Calculated properties

- Y2TaNbO8 (space group C2), Hf substituting for Y (site 2 of 2), 1 in 4: HSE06@PBE calculated widest gap in the density of states around EF 3.862 eV, calculated electronic gap between occupied and empty levels 1.462 eV, total spin magnetic moment of the cell 1 μ_B, largest single-site spin moment (m_max) 0.650 μ_B